cubic silver oxide (Pn-3m, No. 224) | optB88-vdW | elastic constant C11: 75.99 GPa | elastic constant C12: 75.99 GPa | elastic constant C44: -0.10 GPa
Ag2TaNbO6 (R3, No. 146) | DFT (r2SCAN) | calculated lowest direct bandgap: 2.039 eV
Na2TaNbO6 (R3) | DFT (PBE) | conduction-band effective mass: 0.72 m₀
AsSbSeTe2, sheet | DFT (PBE) | E_vac − E_CBM: 4.27 eV
Ni4SbB3O10 (Cm, No. 8) | PBE+U | volume: 10.4 Å^3/atom
Ti2CoSi (F-43m, No. 216), (001) in-plane biaxial strain of +2% | DFT (PBE) | max. atomic spin moment m_s: 1.152 Bohr magnetons | E_strained − E_unstrained: 6.520 meV atom⁻¹ | average in-plane stress (tensile positive): 4.468 GPa
Li2Mn2B2O7 (P21/m, No. 11) | PBE+U | enthalpy of formation: -2.38 eV per atom
Ba2ZrTiO6 (Fm-3m), -0.5% uniaxial strain along [110] | rigid-ion Morse (force field) | volume: 13.7 Å^3/atom
Bi3SbTe6 (C2/m) | PET-OMat-S+D3(BJ) (machine-learned potential) | bulk elastic modulus: 38 GPa
Cd3HgS2Se2 (Pmm2, No. 25), (100) in-plane biaxial strain of -0.75% | Stillinger-Weber (force field) | E_strained − E_unstrained: 1.039 meV atom⁻¹ | average in-plane stress (tensile positive): -0.864 GPa
Zr3Ti3C2N4 (Cm, No. 8), +1% [010] uniaxial strain | DFT (r2SCAN) | volume: 11.2 Å^3/atom
marcasite-type OsAs2 | DFT (PBEsol) | bulk elastic modulus: 186 GPa